DFT results

1. rutile TiO2 in P42/mnm, (001) surface, 7.4 Å film: HSEsol electron affinity (EA) 3.71 eV; vs experiment: TiO2 (rutile, P42/mnm): electron affinity = 4 eV (single crystal, derived from Au barrier height, assuming effective mass 9 m0, Au Schottky barrier)
2. hafnium zirconium oxide Hf$_3$ZrO$_8$ in P-4m2, Ta$_{\mathrm{Hf}}$ defect (site 1 of 2), with 8.33% tantalum: LAK total spin magnetic moment of the cell 1 Bohr magnetons, highest spin magnetic moment among all atomic sites 0.725 Bohr magnetons
3. SrCu$_2$B$_2$O$_6$ in I4/mcm: MACE-MPA-0 (machine-learned potential) (remark: not the ground state) formation energy per atom -2.05 eV per atom
4. Ge$_2$N$_2$O in Cmc2$_1$, (010)-oriented surface, 11.7 Å slab: WC (remark: doubtful: it includes the strain energy of another functional's geometry) surface energy per unit area 1.53 J/m2
5. La-Pb compound La$_3$Pb$_7$ in Cmmm: PET-OMat-S (machine-learned potential) formation energy per atom -0.50 eV per atom
6. calcium gallium sulfide CaGa$_2$S$_4$ in Cccm, neutral Ga$_{\mathrm{Ca}}$ defect, supercell of 28 atoms: GGA-PBEsol mean outward displacement of first-shell atoms from the defect site -0.040 Å, maximum change in position of a host atom 0.053 Å
7. Sn$_3$S$_2$Se$_4$ in R3, ultrathin sheet, thickness of 2 layers: GGA-PBE computed minimum direct band gap 0.975 eV
8. Cd4SeS3 in P-43m: PBE0 (remark: doubtful: it includes the strain energy of another functional's geometry) alloy formation enthalpy from the F-43m parent compounds CdSe and CdS 4.544 meV atom⁻¹
9. zincite (ZnO): GGA-PBEsol computed minimum direct band gap 0.624 eV; vs experiment: band gap = 3.44 eV (0 K, direct)
10. CaAg in Cmcm, (010) surface, 17.1 Å film: LDA (remark: doubtful) surface energy per unit area 0.83 J/m2
11. aluminum yttrium oxide AlYO$_3$ in P3m1, (11-20)-oriented surface, 5.0 Å slab: LDA computed E$_{gap}$ 3.41 eV
12. Mg3MnO4 in C2/m, neutral O vacancy (next to 5 Mg and 1 Mn), 32-atom cell: LDA total spin magnetic moment of the cell 0.000 Bohr magnetons, highest spin magnetic moment among all atomic sites 4.705 Bohr magnetons
13. Sr$_2$AsH in P4/mmm, Si$_{\mathrm{As}}$ defect, 1 in every 8, with -1% equibiaxial strain parallel to (001) in the ordered crystal's frame: GGA-PBEsol N(E) within ~0.4 eV of E$_F$ 0.108 states/eV per atom
14. K$_4$HfCS$_6$ in Imm2, (010)-oriented surface, 17.0 Å slab: GGA-PBEsol ionisation energy 4.56 eV
15. LuGaAl2O6 in R3: LDA longitudinal acoustic velocity (polycrystalline average) 7.124 km/s, transverse elastic wave velocity in the polycrystal 3.814 km/s, Debye characteristic temperature from elastic data 594.8 K
16. HfSn2S6, sheet: LAK computed E$_{gap}$ 1.71 eV